DFT results

With DFT-PBE, we obtain for Cs3Ag3As2 (R-3m) a magnetization M of 0.00 μ_B/atom.

Calculations on Li2PoBr6 (P-31m) with r²SCAN+rVV10 yield a magnetization M of 0.00 μ_B/atom.

Calculations on cubic NaBaGdWO6 (F-43m) with DFT-r2SCAN yield a magnetization M of 0.70 μ_B/atom.

With DFT-r2SCAN, we obtain for orthorhombic manganese vanadium oxide (MnV2O5) (Cmcm) a magnetization M of 0.00 μ_B/atom.

Calculations on tetragonal sodium lithium tin telluride (NaLiSnTe2) (P4/nmm) with HSEsol yield a magnetization M of 0.00 μ_B/atom.

With DFT-HSE06, we obtain for monoclinic NaPS3 (Cm) a magnetization M of 0.00 μ_B/atom.

With r²SCAN+rVV10, we obtain for trigonal sodium aluminum phosphide (Na3Al7P8) (P-3m1) a magnetization M of 0.00 μ_B/atom.

With DFT-r2SCAN, we obtain for NaLuMo2O8 (I-4) a magnetization M of 0.00 μ_B/atom.